Simulation summary

compound  system  theory  remark  result
a-InGaO (In:Ga = 2:1)  O atom (bonded to 3 In and 1 Ga; 3.20 Å from the defect) at an O vacancy (charge 0; the missing O was bonded to 2 In and 1 Ga; nearest metals Ga at 1.6 Å, In at 1.9 Å, In at 2.6 Å, Ga at 3.1 Å and In at 3.6 Å)  LAK on r2SCAN geometries  such values missed their lab check; a learned potential made the glass  ¹⁷O C_Q 2.60 MHz
amorphous In-Ga-Zn oxide (In:Ga:Zn = 3:1:1)  O atom (bonded to 2 In, 1 Ga and 1 Zn; to 2 In and 1 Zn without the defect; 1.64 Å from the defect) at an O vacancy with one H 3.9 Å away (charge -1; as H on metal; the missing O was bonded to 2 In and 1 Zn; the metals nearest to the vacant site are Ga at 1.1 Å, Zn at 1.8 Å, Zn at 2.0 Å, In at 3.3 Å and Zn at 3.4 Å)  LAK on r2SCAN geometries  such values missed their lab check; a learned potential made the glass; it may ionize in a larger cell; metals trap two of the electrons, and in HSE06 such forms are almost never as stable as charge +1  ¹⁷O C_Q -2.63 MHz
amorphous In-Zn oxide (In:Zn = 1:1)  O atom (bonded to 1 In and 2 Zn; 3.20 Å from the defect) at an O vacancy (charge +2; the missing O was bonded to 1 In and 2 Zn; nearest metals Zn at 2.1 Å, Zn at 2.1 Å, In at 2.5 Å, In at 3.4 Å and Zn at 3.5 Å)  DFT-r2SCAN  such values missed their lab check; a learned potential made the glass  ¹⁷O C_Q -3.28 MHz; EFG tensor asymmetry 0.80
non-crystalline In–Ga–Zn oxide with [In]:[Ga]:[Zn] = 2:3:1  O atom (bonded to 2 In, 1 Ga and 1 Zn; 3.42 Å from the defect) at an O vacancy (charge 0; the missing O was bonded to 2 In and 1 Ga; nearest metals Ga at 1.5 Å, In at 2.4 Å, In at 2.5 Å, Zn at 2.9 Å and Ga at 2.9 Å)  HSE06 on r2SCAN geometries  such values missed their lab check; a learned potential made the glass  ¹⁷O C_Q -3.20 MHz
a-InGaO (In:Ga = 1:5)  O atom (bonded to 2 In and 1 Ga; 2.46 Å from the defect) at interstitial H (charge -1; as a hydroxyl; nearest metals Ga at 2.4 Å, In at 2.6 Å, Ga at 2.7 Å, Ga at 2.9 Å and Ga at 2.9 Å)  LAK on r2SCAN geometries  such values missed their lab check; a learned potential made the glass; metals trap two of the electrons, and in HSE06 such forms are almost never as stable as charge +1  ¹⁷O C_Q 4.69 MHz
amorphous In-Ga-Zn oxide (In:Ga:Zn = 5:1:3)  O atom (bonded to 2 In, 1 Ga and 1 Zn at 2.01 to 2.15 Å), defect-free, quenched sample 6  HSE06 on r2SCAN geometries  such values missed their lab check; a learned potential made the glass  ¹⁷O C_Q 2.23 MHz
a-GaZnO (Ga:Zn = 1:1)  O atom (bonded to 2 Ga and 1 Zn; 3.81 Å from the defect) at interstitial H (charge -1; as a hydroxyl; nearest metals Ga at 2.5 Å, Zn at 2.6 Å, Zn at 2.7 Å, Ga at 2.7 Å and Ga at 3.6 Å)  DFT-r2SCAN  such values missed their lab check; a learned potential made the glass; metals trap two of the electrons; includes a lasting rearrangement of the glass  ¹⁷O C_Q -3.39 MHz; EFG tensor asymmetry 0.82
non-crystalline In–Ga–Zn oxide with [In]:[Ga]:[Zn] = 2:1:3  O atom (bonded to 1 In and 2 Zn; 3.73 Å from the defect) at interstitial H (charge -1; as a hydroxyl; nearest metals Zn at 2.5 Å, In at 2.5 Å, Zn at 2.5 Å, Zn at 2.6 Å and In at 2.7 Å)  DFT-r2SCAN  such values missed their lab check; a learned potential made the glass; it may ionize in a larger cell; metals trap two of the electrons, and in HSE06 such forms are almost never as stable as charge +1  ¹⁷O C_Q 4.30 MHz; EFG tensor asymmetry 0.68
a-InZnO (In:Zn = 1:5)  O atom (bonded to 1 In and 3 Zn; 2.96 Å from the defect) at an O vacancy with one H 4.0 Å away (charge -1; as H on metal; the missing O was bonded to 4 Zn; the metals nearest to the vacant site are In at 1.9 Å, Zn at 2.0 Å, Zn at 2.0 Å, Zn at 2.0 Å and In at 3.2 Å)  HSE06 on r2SCAN geometries  such values missed their lab check; a learned potential made the glass; it may ionize in a larger cell; metals trap two of the electrons, and in HSE06 such forms are almost never as stable as charge +1  ¹⁷O C_Q 3.56 MHz
a-InZnO (In:Zn = 5:1)  O atom (bonded to 3 In; 3.89 Å from the defect) at interstitial H (charge -1; as a hydroxyl; nearest metals Zn at 2.4 Å, In at 2.6 Å, In at 2.9 Å, In at 3.0 Å and In at 3.0 Å)  LAK on r2SCAN geometries  such values missed their lab check; a learned potential made the glass; the structure isn't a minimum in HSE06; it may ionize in a larger cell; metals trap two of the electrons, and in HSE06 such forms are almost never as stable as charge +1; includes a lasting rearrangement of the glass  ¹⁷O C_Q 4.30 MHz
non-crystalline InGaZnO<sub>4</sub> formed by cooling at 3 kelvin per picosecond  O atom (bonded to 2 In and 2 Zn; 3.25 Å from the defect) at an O vacancy (charge +2; the missing O was bonded to 1 Ga and 2 Zn; nearest metals Zn at 2.1 Å, Ga at 2.1 Å, Zn at 2.9 Å, In at 2.9 Å and Ga at 3.1 Å)  HSE06 on r2SCAN geometries  such values missed their lab check; a learned potential made the glass; includes a lasting rearrangement of the glass  ¹⁷O C_Q 2.80 MHz
amorphous In-Ga-Zn oxide (In:Ga:Zn = 3:1:2)  O atom (bonded to 3 In and 1 Zn; 3.91 Å from the defect) at interstitial H (charge +1; as a hydroxyl; nearest metals In at 2.4 Å, In at 2.4 Å, Ga at 2.4 Å, Zn at 2.6 Å and Zn at 3.2 Å)  LAK on r2SCAN geometries  such values missed their lab check; a learned potential made the glass  ¹⁷O C_Q -2.01 MHz
am-In<sub>2</sub>O<sub>3</sub>  O atom (bonded to 4 In; 3.13 Å from the defect) (the lower in coupling of 2 such) at interstitial H (charge -1; as a hydroxyl; nearest metals In at 2.5 Å, In at 2.6 Å, In at 2.7 Å, In at 2.9 Å and In at 3.0 Å)  LAK on r2SCAN geometries  such values missed their lab check; a learned potential made the glass; it may ionize in a larger cell; metals trap two of the electrons, and in HSE06 such forms are almost never as stable as charge +1  ¹⁷O C_Q -2.63 MHz
non-crystalline In–Ga–Zn oxide with [In]:[Ga]:[Zn] = 1:2:1  O atom (bonded to 1 In, 1 Ga and 1 Zn; 3.03 Å from the defect) at an O vacancy (charge +2; the missing O was bonded to 1 In and 2 Ga; nearest metals In at 2.4 Å, Ga at 2.4 Å, Zn at 2.7 Å, Zn at 2.8 Å and Zn at 3.0 Å)  HSE06 on r2SCAN geometries  such values missed their lab check; a learned potential made the glass  ¹⁷O C_Q 5.63 MHz
non-crystalline In–Ga–Zn oxide with [In]:[Ga]:[Zn] = 10:1:1  O atom (bonded to 3 In; 2.92 Å from the defect) at interstitial H (charge -1; as a hydroxyl; nearest metals Ga at 2.5 Å, In at 2.7 Å, In at 2.9 Å, In at 2.9 Å and In at 2.9 Å)  HSE06 on r2SCAN geometries  such values missed their lab check; a learned potential made the glass; metals trap two of the electrons, and in HSE06 such forms are almost never as stable as charge +1  ¹⁷O C_Q 4.09 MHz
non-crystalline In–Ga–Zn oxide with [In]:[Ga]:[Zn] = 1:1:2  O atom (bonded to 4 Zn; 2.91 Å from the defect) at an O vacancy holding two H (charge +2; as one H on metal and a hydroxyl; the missing O was bonded to 1 In, 1 Ga and 2 Zn; nearest metals Zn at 2.0 Å, Zn at 2.0 Å, In at 2.2 Å, Ga at 2.4 Å and Zn at 3.4 Å)  DFT-r2SCAN  such values missed their lab check; a learned potential made the glass  ¹⁷O C_Q 2.88 MHz; EFG tensor asymmetry 0.60
a-GaZnO (Ga:Zn = 5:1)  O atom (bonded to 3 Ga; 2.66 Å from the defect) (the higher in coupling of 2 such) at an O vacancy holding two H (charge 0; as two H on metals; the missing O was bonded to 3 Ga; nearest metals Ga at 1.7 Å, Ga at 1.9 Å, Ga at 2.3 Å, Ga at 3.3 Å and Ga at 3.4 Å)  HSE06 on r2SCAN geometries  such values missed their lab check; a learned potential made the glass  ¹⁷O C_Q 6.42 MHz
a-InGaO (In:Ga = 1:1)  O atom (bonded to 1 In and 2 Ga; 3.18 Å from the defect) at an O vacancy holding one H (charge -1; as H on metal; the missing O was bonded to 1 In and 3 Ga; nearest metals In at 1.5 Å, Ga at 1.7 Å, Ga at 2.1 Å, Ga at 2.7 Å and Ga at 3.0 Å)  DFT-r2SCAN  such values missed their lab check; a learned potential made the glass; metals trap two of the electrons, and in HSE06 such forms are almost never as stable as charge +1; includes a lasting rearrangement of the glass  ¹⁷O C_Q 4.67 MHz; EFG tensor asymmetry 0.53
non-crystalline In–Ga–Zn oxide with [In]:[Ga]:[Zn] = 3:2:1  O atom (bonded to 1 In and 3 Zn; 2.93 Å from the defect) at an O vacancy (charge 0; the missing O was bonded to 1 In, 1 Ga and 1 Zn; nearest metals Zn at 2.1 Å, In at 2.3 Å, Ga at 2.5 Å, Ga at 2.6 Å and Zn at 3.2 Å)  DFT-r2SCAN  such values missed their lab check; a learned potential made the glass  ¹⁷O C_Q 2.68 MHz; EFG tensor asymmetry 0.48
amorphous In-Ga-Zn oxide (In:Ga:Zn = 1:3:2)  O atom (bonded to 1 In, 1 Ga and 2 Zn; 3.33 Å from the defect) at an O vacancy (charge 0; the missing O was bonded to 2 Ga and 1 Zn; nearest metals Ga at 1.5 Å, Ga at 1.5 Å, Zn at 2.0 Å, Ga at 2.9 Å and Zn at 3.5 Å)  HSE06 on r2SCAN geometries  such values missed their lab check; a learned potential made the glass  ¹⁷O C_Q 3.44 MHz
amorphous Ga2O3  O atom (bonded to 3 Ga at 1.87 to 1.88 Å), defect-free, quenched sample 8  HSE06 on r2SCAN geometries  such values missed their lab check; a learned potential made the glass  ¹⁷O C_Q 5.54 MHz
non-crystalline In–Ga–Zn oxide with [In]:[Ga]:[Zn] = 5:1:6  O atom (bonded to 2 In and 2 Zn; to 3 In and 1 Zn without the defect; 3.22 Å from the defect) at interstitial H (charge -1; as a hydroxyl; nearest metals Zn at 2.3 Å, Zn at 2.4 Å, Zn at 2.5 Å, In at 2.9 Å and Zn at 2.9 Å)  HSE06 on r2SCAN geometries  such values missed their lab check; a learned potential made the glass; it may ionize in a larger cell; metals trap two of the electrons, and in HSE06 such forms are almost never as stable as charge +1; includes a lasting rearrangement of the glass  ¹⁷O C_Q -2.64 MHz
amorphous Ga-Zn oxide (Ga:Zn = 1:5)  O atom (bonded to 4 Zn at 1.94 to 2.09 Å), defect-free, quenched sample 6  DFT-r2SCAN  such values missed their lab check; a learned potential made the glass  ¹⁷O C_Q 1.81 MHz; EFG tensor asymmetry 0.88
amorphous In-Zn oxide (In:Zn = 1:2)  O atom (bonded to 2 In and 2 Zn; 3.64 Å from the defect) at interstitial H (charge +1; as a hydroxyl; nearest metals In at 2.5 Å, In at 2.5 Å, In at 2.6 Å, In at 2.7 Å and In at 3.5 Å)  HSE06 on r2SCAN geometries  such values missed their lab check; a learned potential made the glass; includes a lasting rearrangement of the glass  ¹⁷O C_Q 1.96 MHz